Q: What does PBEsol+DMFT give for a film, in (0001) orientation, of Al2OTi6 (about 9 Å thick, orientation given in the ordered crystal's axes, with zirconium in place of the outermost titanium)?
A: The long-time d-shell moment in the paramagnet (maximum over sites) is 0.194 μ_B, the maximum instantaneous local moment of a d shell is 1.636 μ_B and the quasiparticle mass enhancement is 1.077.